rev-vdW-DF2 predicts that the elementary step CH2C(O)N* + * → CH2CN* + O* on Cu(111) (remark: not checked against measurements) has a reaction energy with each species adsorbed separately of 0.15 eV.
optB88-vdW//rev-vdW-DF2 predicts that the step RuCl4* + H* → RuCl3* + HCl* on the Ru/Si-terminated (110) facet of RuSi in the CsCl structure (remark: this method puts whole depositions too far uphill) has a reaction energy with each species adsorbed separately of 0.74 eV.